Calculated properties

r2SCAN gives Mo solute at the Σ5 (310)[001] STGB in bcc W (segregant areal density 1.26 nm^-2) (remark: this method missed its lab check) a segregation energy at the most stable site, relative to the most stable site in bulk W (negative = bound) of -0.11 eV.